{"formula": "NbSi2", "sg": "P6222", "case": "Cr migration by the interstitial mechanism", "xc": "r2SCAN", "Bader charge on Cr at the saddle point [e]": -0.35, "μ(Cr) at the transition state [μB]": 0.31, "saddle-point relaxation volume [Å3]": 19.7, "d_min(Cr-Si) at the TS [Å]": 2.13, "d_min(Cr-Nb) at the TS [Å]": 2.42}